Computed values

The (100) surface of Pt₇Mn (Fm-3m) (top layer 4 Pt, then MnPt₃) was studied in r2SCAN, where its work function equals 5.61 eV. Within RPA+ on HSE06's orbitals, Siᵢ diffusion in ordered crystalline ZnGaInO₄ (q = +4) (remark: In r2SCAN a form with the displaced host atom further from the guest, or the host further rearranged, lies up to 0.4 eV below the lowest compact form; this method missed its lab check) is found to have a migration barrier (along [0 1 0]) of 1.92 eV. Measurements on TiO2 (rutile, P42/mnm) find a mean surface energy of 2.2 J/m² (anhydrous surface). The (010) surface of baddeleyite-type TiO₂ (P2₁/c) (top layer half a layer of O, then O) was studied in r2SCAN, where its surface energy equals 1.40 J/m2. N on O's site in Ca2TiSnSi2O10 (P-1) (site 2i at 0.1 0.68 0.87) was studied in r2SCAN with HSE06 band edges (remark: further charges may be stable), where its zero phonon line (electron capture at charge 0) equals 2.92 eV, its relaxation energy (electron capture at charge 0) equals 1.55 eV, its mean phonon energy (electron capture at charge 0) equals 64 meV, its lower bound on the Huang Rhys factor (electron capture at charge 0) equals 24.1, its classical barrier to nonradiative capture (electron capture at charge 0) equals 0.30 eV and its emission peak if radiative (electron capture at charge 0) equals 1.37 eV.